Calculated properties

compound	space group	case	experimental value	theory	remark	electron effective mass m* [m_e]
Li2TaNbO6	Pmm2	-	-	PBEsol	-	0.54
Nb1 O4 Y1	Cmmm	-	-	PBE	-	0.89
F4 Fe1 Li1	I4_1/amd	at 7.5 GPa	-	PBE	not the ground state; doubtful	5.83
GeSi5C6	P3m1	-	-	r2SCAN	-	0.45
Cl6 Ge1 K2 Sn1	Pm	-	-	AM05	doubtful	2.22
Pb2TiZrO6	P4/mmm	-	-	r2SCAN	doubtful	0.82
HgZn5S6	Pm	-	-	r2SCAN	-	0.18
O2 Si1	Cmcm	biaxially strained by +1% in the (100) plane	O2 Si1 (amorphous): electron mass = 0.5 m_e (film, tunnelling effective mass, thermally grown thin oxide, Fowler-Nordheim tunnelling)	PBEsol	-	0.61
Ga1 La1 O4 Sr1	I4mm	biaxially strained by +1.5% in the (110) plane	-	PBEsol	-	0.66
Al1 Ga4 In1 N6	P3m1	-	-	PBE	-	0.15
Ge1 Na2 O3	Cmc2_1	biaxially strained by +3% in the (001) plane	-	WC	-	0.42
Al1 O3 Y1	Imma	uniaxial strain ∥ [001]: +1.5%	-	LAK	-	0.82
Li2 O6 Te1 Zr1	R3	-	-	LDA+SOC	-	0.82
Fe2TiO5	Cmc21	-3% uniaxial strain along [100]	-	PBE	-	1.99
In2AlN3	P3m1	-	-	PBEsol+D3	-	0.08
CuPt-ordered InGaP2	-	biaxially strained by +3% in the (0001) plane	InGaP2 (partially ordered, R3m): electron mass = 0.08 m_e (film, from linear shift of interface free-electron to acceptor line in GaAs/InGaP2 heterostructure, magneto-photoluminescence)	LDA	-	0.09